Task: estimate the CHGNet 0.3.0 (machine-learned potential) result for tetragonal FeAsSiO (space group P4mm, No. 99) (remark: not the ground state; doubtful: it relaxed to a cell whose proportions differ from the given one's by over 8%).
Answer: lowest optical phonon at the zone centre (negative if imaginary) -32.97 cm⁻¹

Q: What does GGA-PBEsol give for RbNa2BiBr6 (space group R3)?
A: The volume is 34.1 Å³ per atom.

Task: estimate the HSE result for L12 PtFe3 ((110) biaxial strain, ε∥ = +2.4%, ε⊥ = 0) (remark: without LO-TO splitting).
Answer: highest zone-center phonon frequency 257 cm⁻¹

Q: What does r²SCAN give for tetragonal AlBN2 (space group P-4m2, No. 115) (+2% biaxial strain parallel to (001)) (remark: without LO-TO splitting)?
A: The highest zone-center phonon frequency is 1055 cm⁻¹.

Task: estimate the r²SCAN+D3(BJ)-ATM result for monoclinic AlGaInSb2As (space group Cc, No. 9).
Answer: calculated band gap 0.87 eV

Q: What does HSE give for orthorhombic PbCu2Te3 (space group Imm2, No. 44)?
A: The density of states within about 0.2 eV of the Fermi level is 0.108 states/eV per atom.

Q: What does r²SCAN+D3(BJ) give for orthorhombic TiZnO3 (space group Cmc2_1, No. 36)?
A: The mean electronic relative permittivity is 5.485 and the long-wavelength refractive index (mean over directions) is 2.342.

Q: What does BEEF-vdW give for tetragonal ZnRu2Zr (space group P4/mmm, No. 123)?
A: The lowest optical phonon at the zone centre (negative if imaginary) is 84.65 cm⁻¹.